When the reaction O-H* + WCl5 → O-WCl4* + HCl on Cu2O(100) model of the Cu native oxide, with 5.6 bridging OH sites per nm² (1.43 nm² slab cell, gas phase at 10 Pa) is calculated with transition-state theory on HSE06-D3(BJ)//r2SCAN+rVV10 (remark: not checked against measurements; a lower, reacted state exists; with estimated vibrations), the Arrhenius activation energy for product desorption into the gas phase at 250 °C is 0.26 eV and the base-10 logarithm of the product desorption rate constant in s⁻¹ at 250 °C is 12.3.
When F at the (10-12)[1-210] symmetric tilt grain boundary in hcp Ru (substituting for Ru 2.3 Å from the boundary plane, one solute atom per 0.69 nm²) is calculated with DFT (r2SCAN) (remark: this method missed its lab check), the impurity segregation energy with respect to the substitutional position in bulk Ru (negative = attractive) is -0.53 eV.
When a ruthenium dopant on an aluminum site (Ru_Al) in Ta2AlC (P6_3/mmc) is calculated with DFT (r2SCAN), the magnetic moment on the Ru atom is 0.5 μB, the relaxation volume is 1.2 Å^3, the shortest ruthenium-tantalum distance is 2.84 Å and the shortest ruthenium-aluminum distance is 2.89 Å.
We ran PBE0-D3(BJ)/SMD//B3LYP-D4 on the cleavage of the Si–N bond of the silicon nitride cluster model Si(NH2)3-N(SiH3)2 by HCl in aqueous solution (3 more waters included explicitly, 1 mol dm⁻³ etchant with its components already associated, proceeds directly with no adduct) (remark: this method missed its lab check) and found that its Gibbs free energy of the reactant complex relative to the separated reactants at 25 °C is -31.4 kJ mol⁻¹, its activation free energy with respect to the isolated reactants at 25 °C (Si–Cl formation with Si–N scission) is 59.9 kJ mol⁻¹ and its Gibbs free energy of the product complex relative to the separated reactants at 25 °C is -36.9 kJ mol⁻¹.
When the asymmetric 48.2° grain boundary (5 -7 1)/(-1 -1 1) (Σ15) in fcc Al is calculated with PBEsol + Landauer transport (remark: the same calculation in r2SCAN missed its lab check), the ASR (area-specific resistance) is 0.313 fΩ m², the mean electron reflectivity seen from the (5 -7 1) grain is 31.2 %, the mean electron reflectivity seen from the (-1 -1 1) grain is 31.8 % and the conductance per area from the Landauer formula is 1.005 ×10¹⁵ S/m².
When SiFCH3 on the Si-terminated (10-12) surface of NbSi2 is calculated with optB88-vdW//rev-vdW-DF2 (remark: the same calculation in rev-vdW-DF2 missed its lab check), the E_form using CH4, SiH4, HF and H2 gases as references is -1.51 eV.
When the initially bare amorphous InGaZnO4 surface at an adsorbed HBr coverage of 0.9 nm⁻² (1.16 nm^2 surface supercell) is calculated with r2SCAN+rVV10 (remark: from a provisional projection; one patch of a glass that a learned potential made), the mean ICOHP of the intact back bonds to Ga, In before the modification (surface O bonded to 1 H of the added atoms) is -6.38 eV and the mean ICOHP of the intact back bonds to Ga, In after the modification (surface O bonded to 1 H of the added atoms) is -4.46 eV.
When a surface O atom (bonded to Si, and to Hf of the adsorbate; 0.5 Å below the adsorbate-free surface's top heavy atom) beside the adsorbed product of the step O-H* + HfCl4 → O-HfCl3* + HCl on α-quartz SiO2(10-10) with 7.6 vicinal silanols per nm² (adsorption density 0.76 nm⁻²) is calculated with HSE06 ΔSCF on r2SCAN+rVV10 geometries (remark: its lab check passed, but had no case like this; the product may have lower forms), the binding energy Eb of the oxygen 1s level with respect to the vacuum level of the surface without adsorbates (calibrated to one measured line) is 536.88 eV and the O 1s relative binding energy (substrate line set to zero) is -1.21 eV.
When the gas-phase dissociative ionization e⁻ + MoO2EtCl → MoO2Et + Cl⁺ + 2 e⁻ is calculated with PBE0-D3(BJ)//ωB97X-D3(BJ) (remark: not checked against measurements), the thermochemical reaction threshold ΔE(0 K) is 17.24 eV.
When initially bare GaN(10-10), after adsorbing 9.1 HCl per nm² (0.99 nm² cell) is calculated with RPBE//r2SCAN+rVV10 (remark: a rebuilt layer, which a real surface needn't reach), the surface-modification-induced change in vacuum level relative to the electrostatic potential at the slab center is 2.45 eV.
We ran B2GP-PLYP-D3(BJ)//ωB97X-D3(BJ) on the gas-phase dissociative electron attachment e⁻ + SiF3(NHMe) → SiF3 + NHMe⁻ (remark: not checked against measurements) and found that its thermochemical reaction threshold ΔE(0 K) is 4.40 eV.
When an iridium dopant on a hafnium site (Ir_Hf) in monoclinic hafnium oxide (net magnetization 1 μB (q = -4), 0 μB (q = -5), metastable geometry for q = -5) is calculated with HISS (remark: one charge is never the lowest (negative U); an unsure charge correction), the mass-weighted structural difference ΔQ = (Σ mi ΔR_i²)^½ between charge states -4 and -5 is 4.45 amu^½ Å and the peak atomic displacement for the -4/-5 charge-state pair is 0.25 Å.
When gaseous CrO2Et2 is calculated with PBE0-D3(BJ), the permanent electric dipole moment is 3.30 D, the highest occupied molecular orbital (HOMO) energy is -8.21 eV, the theoretical energy difference between the LUMO and the HOMO is 5.07 eV, the zero point energy is 357.7 kJ mol⁻¹, the standard molar entropy at 298 K is 401 J/(mol K) and the harmonic wavenumber of the most intense infrared absorption is 1129 cm^-1.
We ran DFT-PBEsol on Nb (Im-3m) (in tension along [100], other stresses relaxed) (remark: the same calculation in r2SCAN missed its lab check; in r2SCAN an instability sets in before the peak) and found that its ideal tensile strength (first maximum of the true stress) is 19.2 GPa.
We ran hybrid DFT (HSE06) on the carbon-carbon pair (C_N–C_Si) in β-silicon nitride (charge +2, spin 1/2, on the N site with 3 Si at a mean 1.73 Å, about Cs symmetry, nucleus: Si with 3 N at 1.73 to 1.77 Å and 1 C at 1.95 Å, 1.95 Å from the atom with the most spin) and found that its ∫(ρ↑ − ρ↓) dV over the atom's Voronoi cell is -0.011 electrons, its integrated s spin density inside the atomic PAW sphere is -0.006 electrons, its PAW-sphere p spin population of the atom is -0.012 electrons and its atomic d spin population ρd (PAW sphere) is 0.003 electrons.
When P substituting for C at the (110) antiphase boundary in silicon carbide (F-43m) (after in-plane rigid-body translation from the ideal configuration, in the +1 charge state) is calculated with DFT (r2SCAN) (remark: not checked against measurements; the reference site may not be converged), the ΔE_seg (site adjacent to the fault plane, nearest position, negative = segregation favored) is -1.443 eV.
We ran r2SCAN+rVV10 on Er-substituted polar orthorhombic Hf0.5Zr0.5O2 with Er on 6.25% of cation sites and 1.56% of the O sites vacant to compensate it (zero stress, single Hf15Zr15Er2O63 SQS, single domain, axis 1 ∥ long axis, axis 3 ∥ P (fluorite reference)) (remark: not checked against measurements) and found that its piezoelectric constant e33 is -1.41 C/m², its piezoelectric constant e31 is -1.28 C/m², its piezoelectric constant e32 is -1.56 C/m², its piezoelectric constant e15 is -0.18 C/m² and its piezoelectric constant e24 is 0.65 C/m².
We ran ωB97M(2)//PBE0-D3(BJ) on the gas-phase reaction MgCl(hmds) → MgCl + hmds (hmds: bis(trimethylsilyl)amido) (remark: not checked against measurements) and found that its BDE at 298 K is 389.9 kJ mol⁻¹.
We ran HSE06 on r2SCAN geometries on a recoil event initiated on the germanium sublattice of ordered Si0.5Ge0.5 (F-43m) (individual trajectory, 144-atom cell, T = 0 K, struck atom bound to 4 Si atoms and given 17.2 eV of kinetic energy, directed about 3° from [100] and 52° from the direction of a bonding partner, Si atom 4.2 Å forward along the recoil axis at a lateral offset of 1.8 Å) (remark: not checked against measurements) and found that its stored energy E_stored of the displacement damage after structural relaxation is 7.12 eV.
When bis(cyclopentadienyl)cobalt adsorbed on bare (111) face of copper (simulation cell cross-section 0.88 nm²) is calculated with r2SCAN+rVV10, the minimum C(molecule)–Cu(surface) distance is 2.84 Å and the Q_Bader(adsorbate) is 0.29 e.
When the reaction AlH2Cl* → AlHCl* + H* on Al-terminated Al3Ta(110) is calculated with harmonic transition-state theory on RPBE//rev-vdW-DF2, the log₁₀ of the forward rate constant kf (s⁻¹) at 200 °C is 6.6, the log₁₀ of the forward rate constant kf (s⁻¹) at 300 °C is 7.9, the log₁₀ of the forward rate constant kf (s⁻¹) at 400 °C is 8.8 and the log10 of the reaction probability per gas-surface collision at 300 °C is 0.0.
When one Cu atom adsorbed on two Ti monolayers grown pseudomorphically on Ta(110) is calculated with DFT-PBEsol (remark: the added element's arrangement is assumed), the shortest interatomic distance to Ti at the top of the lowest hopping barrier is 2.44 Å, the height h at the TS of the most favorable hop, above the top atom of the clean surface is 1.88 Å and the Hirshfeld spin moment (absolute value) of the diffusing adatom at the top of the lowest hopping barrier is 0.00 μB.
We ran RPBE//PBE0-D3(BJ) on the gas-phase reaction RuOF4 → RuF4 + O (remark: not checked against measurements) and found that its ΔrH(298 K) is 395.9 kJ mol⁻¹.
When the reaction MoCl5 → MoCl4* + Cl* at a full inhibitor layer of benzaldehyde (bound by benzaldehyde → C7H5O* + ½ H2; 2.0 per nm²) on bare (110) face of molybdenum (1.54 nm² slab cell, gas phase at 10 Pa) is calculated with transition-state theory on r2SCAN+rVV10 (remark: not checked against measurements; an upper limit; other bonds change too; the inhibitors move aside, over an unknown barrier; with estimated vibrations), the log10 of the site-normalized net reaction rate in s⁻¹ at 250 °C, with competing channels neglected is 4.1, the log10 of the site-normalized net reaction rate in s⁻¹ at 400 °C, with competing channels neglected is 4.1 and the log10 of the site-normalized net reaction rate in s⁻¹ at 550 °C, with competing channels neglected is 4.0.